Computed values

r2SCAN, quasi-harmonic to first order run on silicon (Si) finished: r²SCAN linear thermal expansion coefficient α_c at room temperature = 2.9 ppm/°C [expt.: linear thermal expansion coefficient = 2.5 10⁻⁶/K (diamond cubic, 298 K)]
r2SCAN, quasi-harmonic to first order run on SrCa3Sn4O12 (strontium calcium tin oxide) [Pm] finished: r²SCAN linear thermal expansion coefficient α_c at room temperature = 1.4 ppm/°C
r2SCAN, quasi-harmonic to first order run on Zn3BeSi2O8 [R3] finished: r²SCAN linear thermal expansion coefficient α_c at room temperature = 3.5 ppm/°C
r2SCAN+rVV10, quasi-harmonic to first order run on Al2GeTe [I-42d] finished: r²SCAN linear thermal expansion coefficient α_c at room temperature = 4.9 ppm/°C
r2SCAN, quasi-harmonic to first order run on chalcopyrite magnesium silicon arsenide finished: r²SCAN linear thermal expansion coefficient α_c at room temperature = -2.8 ppm/°C
r2SCAN, quasi-harmonic to first order run on AlNbO3 (aluminum niobium oxide) [P-6m2] finished: r²SCAN linear thermal expansion coefficient α_c at room temperature = 9.8 ppm/°C
r2SCAN, quasi-harmonic to first order run on Hf2B2N [R-3m] finished: r²SCAN linear thermal expansion coefficient α_c at room temperature = 6.1 ppm/°C
r2SCAN, quasi-harmonic to first order run on Lu2ZrO5 (lutetium zirconium oxide) [Cmc21] finished: r²SCAN linear thermal expansion coefficient α_c at room temperature = 5.2 ppm/°C